Relaxed structures from a DFT study of Cu at the Σ3 (112)[1-10] symmetric tilt grain boundary in fcc Rh

They can include metastable forms and reference structures, such as a clean host or a free molecule. Learned potentials proposed many of the starting structures, and made any amorphous part.

A bicrystal and its third vector (CuRh127), relaxed in r2SCAN:
128
Lattice="5.3749 6.5829 -0.0018 -5.3749 6.5829 -0.0018 0 -0.007 25.2108" pbc="T T T"
Rh 0.67 1.579 0.534
Rh -2.017 8.159 0.534
Rh 0.671 8.162 0.534
Rh 3.358 8.161 0.535
Rh -3.361 6.031 1.349
Rh -0.673 6.031 1.349
Rh 2.014 6.032 1.348
Rh 4.702 6.032 1.35
Rh -2.017 3.81 1.973
Rh 0.672 3.809 1.973
Rh -2.017 10.392 1.971
Rh 0.67 10.392 1.973
Rh -0.673 1.64 2.818
Rh -3.36 8.221 2.813
Rh -0.673 8.221 2.815
Rh 2.014 8.223 2.816
Rh -4.705 6.02 3.646
Rh -2.017 6.016 3.645
Rh 0.672 6.02 3.644
Rh 3.358 6.016 3.647
Rh -0.67 3.83 4.344
Rh 2.015 3.827 4.333
Rh -0.673 10.41 4.333
Rh 2.011 10.413 4.342
Rh 0.67 1.641 5.147
Rh 0.671 8.224 5.147
Rh 3.358 8.225 5.147
Rh -2.017 8.226 5.15
Rh -3.362 6.033 5.954
Rh -0.672 6.033 5.954
Rh 2.015 6.032 5.957
Rh 4.701 6.032 5.959
Rh -2.017 3.836 6.667
Rh 0.673 3.829 6.661
Rh -2.017 10.412 6.669
Rh 0.668 10.412 6.661
Rh -0.673 1.635 7.469
Rh -3.359 8.219 7.464
Rh -0.675 8.219 7.466
Rh 2.015 8.218 7.468
Rh -4.706 6.031 8.291
Rh -2.017 6.031 8.284
Rh 0.672 6.031 8.289
Rh 3.358 6.02 8.294
Rh -0.674 3.845 8.966
Rh 2.009 3.832 8.981
Rh -0.668 10.415 8.981
Rh 2.015 10.428 8.964
Rh 0.675 1.639 9.803
Rh -2.017 8.222 9.789
Rh 0.666 8.222 9.803
Rh 3.358 8.221 9.798
Rh 2.018 6.054 10.638
Rh 4.698 6.054 10.64
Rh -3.357 6.068 10.659
Rh -0.677 6.068 10.658
Cu -2.017 10.431 11.231
Rh -2.017 3.834 11.261
Rh 0.651 3.828 11.256
Rh 0.69 10.411 11.256
Rh -0.676 1.705 12.081
Rh -3.36 8.33 12.065
Rh -0.673 8.33 12.067
Rh 2.017 8.288 12.079
Rh -3.365 4.985 13.139
Rh -0.668 4.985 13.139
Rh 2.024 4.976 13.116
Rh -0.682 11.559 13.116
Rh -4.697 7.111 13.932
Rh -2.017 7.12 13.924
Rh 0.663 7.111 13.934
Rh 3.358 7.097 13.936
Rh 2.012 2.745 14.575
Rh -0.674 2.752 14.572
Rh -0.67 9.328 14.575
Rh 2.015 9.335 14.57
Rh -2.017 4.923 15.412
Rh 0.672 4.917 15.409
Rh 3.358 4.914 15.399
Rh 0.669 11.5 15.409
Rh -3.359 7.121 16.236
Rh -0.674 7.121 16.238
Rh 2.012 7.12 16.229
Rh 4.705 7.12 16.229
Rh -2.017 2.727 16.93
Rh 0.671 2.726 16.93
Rh -2.017 9.311 16.932
Rh 0.67 9.309 16.93
Rh -3.362 4.915 17.739
Rh -0.671 4.915 17.739
Rh 2.016 4.915 17.741
Rh -0.674 11.498 17.741
Rh -4.706 7.109 18.543
Rh -2.017 7.108 18.548
Rh 0.672 7.109 18.545
Rh 3.358 7.109 18.543
Rh -0.674 2.729 19.26
Rh 2.014 2.729 19.259
Rh -0.673 9.312 19.259
Rh 2.015 9.312 19.258
Rh -2.017 4.922 20.062
Rh 0.67 4.922 20.061
Rh 3.358 4.923 20.063
Rh 0.671 11.505 20.061
Rh -3.36 7.109 20.874
Rh -0.674 7.109 20.875
Rh 2.013 7.109 20.874
Rh 4.703 7.109 20.874
Rh -2.017 2.716 21.569
Rh 0.67 2.716 21.568
Rh -2.017 9.299 21.567
Rh 0.671 9.299 21.568
Rh -3.361 4.918 22.397
Rh -0.672 4.918 22.397
Rh 2.015 4.92 22.396
Rh -0.674 11.502 22.396
Rh -4.704 7.089 23.236
Rh -2.017 7.088 23.239
Rh 0.671 7.089 23.237
Rh 3.358 7.088 23.24
Rh -0.674 2.727 23.867
Rh 2.015 2.728 23.865
Rh -0.673 9.31 23.865
Rh 2.015 9.31 23.865
Rh -2.017 4.859 24.678
Rh 0.671 4.858 24.676
Rh 3.358 4.857 24.679
Rh 0.671 11.44 24.676

A bicrystal and its third vector (CuRh63), relaxed in r2SCAN:
64
Lattice="5.3749 0 0 2.6874 6.5829 -0.0026 -0.0002 -0.0098 25.1804" pbc="T T T"
Rh 0.672 1.579 0.536
Rh 3.36 1.581 0.537
Rh 4.703 6.034 1.349
Rh 7.391 6.034 1.349
Rh 3.36 3.813 1.977
Rh 6.047 3.812 1.97
Rh 2.016 1.642 2.817
Rh 4.704 1.642 2.817
Rh 3.36 6.023 3.645
Rh 6.047 6.018 3.642
Rh 2.021 3.831 4.34
Rh 4.699 3.831 4.34
Rh 3.36 1.644 5.146
Rh 0.672 1.646 5.151
Rh 4.705 6.036 5.957
Rh 7.389 6.036 5.956
Rh 3.36 3.841 6.668
Rh 6.047 3.836 6.66
Rh 2.016 1.641 7.465
Rh 4.704 1.641 7.465
Rh 3.36 6.033 8.293
Rh 6.047 6.026 8.295
Rh 2.013 3.84 8.974
Rh 4.706 3.84 8.974
Rh 0.672 1.633 9.791
Rh 3.36 1.661 9.802
Rh 4.709 6.072 10.646
Rh 7.386 6.072 10.646
Rh 3.36 3.835 11.241
Cu 6.048 3.856 11.225
Rh 2.014 1.755 12.06
Rh 4.705 1.756 12.06
Rh 4.708 4.985 13.1
Rh 7.387 4.985 13.1
Rh 0.672 0.531 13.902
Rh 3.36 0.526 13.901
Rh 2.013 2.75 14.552
Rh 4.706 2.75 14.552
Rh 3.36 4.924 15.38
Rh 6.047 4.914 15.374
Rh 2.019 0.537 16.203
Rh 4.7 0.537 16.203
Rh 3.36 2.728 16.902
Rh 6.047 2.726 16.907
Rh 2.017 4.916 17.71
Rh 4.702 4.916 17.71
Rh 0.672 0.527 18.517
Rh 3.36 0.528 18.516
Rh 2.016 2.73 19.232
Rh 4.704 2.73 19.232
Rh 3.36 4.923 20.031
Rh 6.047 4.923 20.033
Rh 2.017 0.525 20.847
Rh 4.703 0.525 20.847
Rh 3.36 2.716 21.54
Rh 6.047 2.717 21.541
Rh 2.017 4.918 22.367
Rh 4.703 4.918 22.367
Rh 0.673 0.506 23.21
Rh 3.36 0.505 23.207
Rh 2.015 2.726 23.837
Rh 4.704 2.726 23.837
Rh 3.36 4.856 24.647
Rh 6.047 4.857 24.647
